Calculated properties

When C15 LaPt2 (space group Fd-3m) is calculated with derived from our DFT code (r²SCAN) and from the RPA on formation and cohesion (on PBEsol's orbitals), the shift in formation energy E_f on going from DFT to RPA is 0.10 eV/atom.
We ran derived from our DFT code (r²SCAN) and from the RPA on formation and cohesion (on PBEsol's orbitals) on half-Heusler lanthanum platinum bismuthide and found that its shift in formation energy E_f on going from DFT to RPA is 0.09 eV/atom.
When NaVN2 (space group I-42d) is calculated with derived from VASP (r²SCAN) and from the RPA on formation and cohesion (on r²SCAN's orbitals), the shift in formation energy E_f on going from DFT to RPA is 0.26 eV/atom.